First-principles data

α-Ti2Se
functional: r2SCAN+rVV10
crystal density: 6.01 g/cm3
formation energy with respect to competing phases: -26 meV atom⁻¹
E_coh: 5.14 eV/atom
DOS at the Fermi level: 0.64 per eV per atom

tetragonal SrTe2 (I4/mcm)
functional: rev-vdW-DF2
crystal density: 5.53 g/cm3
formation energy with respect to competing phases: 22 meV atom⁻¹

monoclinic MoScMgNaO6 (P21)
functional: r²SCAN
crystal density: 4.39 g/cm3
formation energy with respect to competing phases: 52 meV atom⁻¹
E_coh: 5.69 eV/atom

La4Ti5Si4O22 (C2/m)
functional: r²SCAN
crystal density: 4.93 g/cm3
formation energy with respect to competing phases: -3 meV atom⁻¹
E_coh: 6.83 eV/atom

Fe2CoAl (Pmmm)
functional: r²SCAN
crystal density: 6.96 g/cm3
formation energy with respect to competing phases: 80 meV atom⁻¹
E_coh: 4.62 eV/atom
DOS at the Fermi level: 0.62 per eV per atom

rhombohedral Ba4SI3 (R-3m)
functional: r2SCAN+rVV10
crystal density: 5.14 g/cm3
formation energy with respect to competing phases: 10 meV atom⁻¹
E_coh: 3.84 eV/atom
DOS at the Fermi level: 0.53 per eV per atom

tetragonal Al2KGe2 (I4/mmm)
functional: r²SCAN
crystal density: 3.26 g/cm3
formation energy with respect to competing phases: 9 meV atom⁻¹
E_coh: 3.33 eV/atom
DOS at the Fermi level: 0.33 per eV per atom

monoclinic Ta12Li3O31 (Pm)
functional: r²SCAN
crystal density: 7.60 g/cm3
formation energy with respect to competing phases: 61 meV atom⁻¹
E_coh: 7.07 eV/atom
DOS at the Fermi level: 0.01 per eV per atom

monoclinic In2AgAsTe2 (Cc)
functional: r2SCAN+rVV10
crystal density: 5.84 g/cm3
formation energy with respect to competing phases: 28 meV atom⁻¹
E_coh: 3.06 eV/atom

anti-Ruddlesden-Popper Sr4Sb2O
functional: r2SCAN+rVV10
crystal density: 4.78 g/cm3
formation energy with respect to competing phases: -77 meV atom⁻¹
E_coh: 4.15 eV/atom

Ti4Fe (I4/m)
functional: r2SCAN+rVV10
crystal density: 5.34 g/cm3
formation energy with respect to competing phases: 45 meV atom⁻¹
E_coh: 4.97 eV/atom
DOS at the Fermi level: 1.12 per eV per atom

ZnMnSn2O6 (R3)
functional: r2SCAN+U
crystal density: 6.41 g/cm3
formation energy with respect to competing phases: 33 meV atom⁻¹